Simulation summary

With r2SCAN, we obtain for YTiO3F (space group C2/m) (at 600 K) an ω at 50% κ_ph accumulation of 62 1/cm and an ω at 90% κ_ph accumulation of 399 1/cm.
With r2SCAN+U and HSE06, we obtain for K2UF6 (potassium hexafluorouranate(IV)) (space group P-62m) a stiffness coefficient c11 of 79.2 GPa, a stiffness coefficient c12 of 39.2 GPa, a stiffness coefficient c13 of 26.1 GPa, a stiffness coefficient c33 of 138 GPa and a stiffness coefficient c44 of 18.8 GPa.
With r2SCAN, we obtain for La2O(CN2)2 (space group C2/c) (calculated at 600 K) a κ_L of 1.9 W/m-K, an isotopically pure κ_ph of 1.9 W/m-K, a lattice contribution to the thermal conductivity with 100 nm grains of 1.6 W/m-K, a lattice thermal diffusivity of 0.74 mm²/s, a volumetric specific heat at constant volume of 2.54 MJ/(m³ K) and a heat-capacity-weighted anharmonic phonon linewidth as a percentage of frequency of 6.3.
Calculations on Be4TeO7 (space group F-43m) with r2SCAN yield a conduction-band Fröhlich electron–phonon coupling constant of 1.17, a polaronic binding energy of a conduction electron of 133 meV, an electron polaron effective mass of 0.43 m0, a hole Fröhlich parameter α_h of 2.94, a binding energy of the hole polaron of 342 meV and a polaron-renormalized hole effective mass of 4.9 m0.
Calculations on Na2Sb4O7 (space group C2/c) with r2SCAN yield a strongest infrared line wavenumber of 283 1/cm, an intensity of the strongest IR band of 1090 km/mol, an IR intensity summed over all modes of 9140 km/mol and a frequency of the highest polar LO mode of 728 1/cm.
With r2SCAN+SOC, we obtain for Cu2BeSnS4 (space group I-42m) (remark: The undoped crystal's own electrons and holes change the coefficient by 10 μV/K or more up to 10¹⁹ per cm³ at 600 K and up to 10²⁰ at 900 K, and the second set's often at heavier doping and lower temperature too. Those values, of which some even have their sign reversed, hang on the gap, and on giving electrons and holes the same relaxation time. r2SCAN usually makes a gap too narrow. HSE06 gives these bands a gap of 1.16 eV) an intrinsic Seebeck coefficient along the a axis at 300 K of -365 uV/K, an intrinsic Seebeck coefficient along the a axis at 600 K of -212 uV/K, an intrinsic Seebeck coefficient along the a axis at 900 K of -172 uV/K, a Seebeck tensor component S_cc at 300 K without doping of -147 uV/K, a Seebeck tensor component S_cc at 600 K without doping of 7 uV/K and a Seebeck tensor component S_cc at 900 K without doping of 86 uV/K.
Calculations on MgCd4S5 (space group I-4) (calculated at 300 K) with r2SCAN+rVV10 yield a phonon thermal conductivity in the a direction inside one 100 nm grain of 2.7 W/m-K, a lattice thermal conductivity along the b axis within a single 100 nm grain of 2.7 W/m-K and a lattice contribution to the thermal conductivity along c within one grain of size 100 nm of 2.4 W/m-K.
Calculations on NaPr2(SO4)2F3 (space group C2/c) (calculated at 300 K) with r2SCAN yield a phonon thermal conductivity in the a direction inside one 100 nm grain of 1.2 W/m-K, a lattice thermal conductivity along the b axis within a single 100 nm grain of 1.5 W/m-K and a lattice contribution to the thermal conductivity along c within one grain of size 100 nm of 1.7 W/m-K.
With HSE06+SOC, we obtain for conduction electrons in V2Mo2O11 (space group R-3m) a S at carrier concentration 1e+18 cm⁻³ and T = 900 K of -742 uV/K, a S at carrier concentration 1e+19 cm⁻³ and T = 900 K of -544 uV/K, a S at carrier concentration 1e+20 cm⁻³ and T = 900 K of -350 uV/K and a S at carrier concentration 1e+21 cm⁻³ and T = 900 K of -181 uV/K.
With r2SCAN, we obtain for Ca2VO3(AsO4) (space group Cm) (remark: signs depend on the cell's orientation) a linear electro-optic coefficient r11 of -4.10 pm/V, a linear electro-optic coefficient r13 of 1.72 pm/V, a linear electro-optic coefficient r51 of 1.19 pm/V, a linear electro-optic coefficient r62 of 0.66 pm/V, a linear electro-optic coefficient r42 of 0.52 pm/V and a linear electro-optic coefficient r23 of 0.43 pm/V.
With HSE06+SOC, we obtain for p-type transport in Nowotny–Juza lithium zinc arsenide a S at carrier concentration 1e+18 cm⁻³ and T = 900 K of 617 uV/K, a S at carrier concentration 1e+19 cm⁻³ and T = 900 K of 420 uV/K, a S at carrier concentration 1e+20 cm⁻³ and T = 900 K of 236 uV/K and a S at carrier concentration 1e+21 cm⁻³ and T = 900 K of 99 uV/K.
Calculations on Pb2O(SO4) (monobasic lead sulfate) (space group C2/m) with r2SCAN yield a nearest-neighbour S–O distance of 1.48 angstrom and a nearest-neighbour Pb–O distance of 2.29 angstrom.